Calculations on sodium hydrosulfide [Pmc2_1, orthorhombic] with PBEsol (remark: doubtful) yield a directionally averaged hole effective mass (harmonic mean) of 1.665 m_e.
Calculations on Li3NbS2Se2 [Cmm2, orthorhombic] (-0.8% biaxial strain in the (100) plane) with HSE06 (remark: doubtful) yield a directionally averaged hole effective mass (harmonic mean) of 1.752 m_e.
Calculations on AlGa3Si4O14 [P1, triclinic] with PBEsol yield a directionally averaged hole effective mass (harmonic mean) of 3.668 m_e.
Calculations on C10H6Se2 [P-1, triclinic] with r2SCAN+rVV10 yield a directionally averaged hole effective mass (harmonic mean) of 2.030 m_e.
Calculations on Cd2Zn2Se3Te [C2, monoclinic] (+1% biaxial strain in the (001) plane) with mBEEF yield a directionally averaged hole effective mass (harmonic mean) of 0.267 m_e.
With HSE06+D3(BJ), we obtain for C14H16Cl2N2O6 [P-1, triclinic] (at 4 GPa) (remark: doubtful) a directionally averaged hole effective mass (harmonic mean) of 3.106 m_e.
With GAM, we obtain for SeO2 [Pmc21] a directionally averaged hole effective mass (harmonic mean) of 1.901 m_e and a median optical transition energy of 6.934 eV.
Calculations on In2SnF6 [Fm-3m, cubic] with PBEsol yield a directionally averaged hole effective mass (harmonic mean) of 1.927 m_e, a Hill-averaged shear modulus GH of 5.86 GPa, a Hill Young's modulus EH of 15.98 GPa, an elastic stiffness coefficient c11 of 26.87 GPa and an elastic stiffness coefficient c12 of 15.82 GPa.